Calculated properties

crystal; space group; method; remark; result
AlGeRu2; P4/mmm; r²SCAN; -; ΔHf -0.5 eV/atom
Ta3Nb3Sn2; Pmm2; r²SCAN; -; "Bader partial charge averaged over Ta sites 0.25 e; Bader partial charge averaged over Nb sites 0.37 e; Bader partial charge averaged over Sn sites -0.92 e"
Ba2Sr6IrPd; Fm-3m; r²SCAN; -; mass per unit volume 4.02 g cm⁻³
Ba2O6ScSn; Fm-3m; HSE; -; calculated bandgap energy 0.0 eV
In5Nb4Ni2; P2/m; r²SCAN; -; "interband imaginary permittivity ε″ at 3 eV 19; interband imaginary permittivity ε″ at 5 eV 12"
MnAuZn; P-62m; r²SCAN; metallic, and in good metals electrons carry most of the heat; "bulk/shear modulus ratio 2.88; longitudinal sound velocity vL 3.82 km/s; shear sound velocity 1.86 km/s; average sound speed v_avg 2.09 km/s; Debye temperature 248 K; κph,min 0.66 W m-1 K-1"
GaSe2; P1; r²SCAN+rVV10; -; "Bader partial charge averaged over Ga sites 1.07 e; Bader partial charge averaged over Se sites -0.54 e"
C18H10F2N2O; P-1; r²SCAN+rVV10 shifted to the HSE06 gap; -; "long-wavelength index of refraction 1.86; ion-clamped dielectric constant 3.44; n at 589 nm 1.94; double refraction at long wavelengths 0.399; birefringence at a wavelength of 589 nm 0.479; Abbe coefficient 13"